Calculated properties

compound; symmetry; system; method; remark; calculated smallest direct gap [eV]; experiment
orthorhombic CsAgCl₂; -; -; DFT (PBE); -; 2.635; -
TaNbMo₂O₁₁; R3m; 2D sheet, 2-layer-thick film; HSE06@PBE; -; 4.101; -
BSb; F-43m; (110) surface, 9.3 Å film; RPBE; doubtful; 1.113; -
Al₂AsP; P3m1; (11-20) slab, 11.9 Å thick film; LAK; -; 2.267; -
In3Al3P3Sb2As; P31m; (10-10) surface, 6.3 Å film; DFT (LDA); -; 0.889; -
Ga3As2Sb; Imm2; -; HSE06@PBE; -; 0.739; -
alpha-platinum dioxide; P-3m1; 2D sheet, 4-layer-thick film; r2SCAN+D3(BJ); -; 2.293; -
wurtzite AlP; P63mc; (11-20) surface, 7.7 Å film; hybrid DFT (HSE06); -; 2.611; bulk AlP (F-43m): smallest direct gap 3.6 eV (298 K)
GeBi₂Te₄; R-3m; 2D sheet, 2-layer-thick film; rev-vdW-DF2; -; 0.647; bulk GeBi2Te4 (R-3m): band gap 0.23 eV
Li₂HCl; R-3m; (11-20) slab, 15.0 Å thick film; PW91; -; 3.865; -
CdTiCl₆; C2; 2D sheet, 1-layer slab; HSEsol; -; 3.360; -
HZO; Pmmn; (100) slab, 5.3 Å thick film; PBE0@PBE; -; 4.993; -
greenockite (cadmium sulphide); -; (11-20) slab, 4.2 Å thick film; PBE0@PBE; -; 3.982; bulk CdS (P63mc): band gap 2.4 eV (bulk)
Ga2PAs; Pmn21; -; DFT (PBE); -; 0.764; GaP0.5As0.5 (alloy, F-43m): smallest direct gap 2.04 eV (polycrystal, 1e+17 carriers per cm³, 300 K, electroreflectance)
NaCl-type cesium chloride; -; -; HSE06+D3(BJ); -; 6.126; CsCl (CsCl type, Pm-3m): band gap 8.3 eV (mostly low-temperature values)
CsRbO₂; Imm2; (100) slab, 6.3 Å thick film; HSE06@PBE; -; 2.108; -